formula	system	functional	remark	¹⁷O C_Q [MHz]
a-InGaZnO4	O atom (bonded to 2 In, 1 Ga and 1 Zn; 3.20 Å from the defect) at an O vacancy (charge 0; the missing O was bonded to 1 In, 1 Ga and 2 Zn; nearest metals Ga at 1.5 Å, Zn at 1.7 Å, In at 2.3 Å, Zn at 2.6 Å and Zn at 3.3 Å)	LAK on r²SCAN geometries	such values missed their lab check; a learned potential made the glass; the sign means little, as η is near 1	-1.25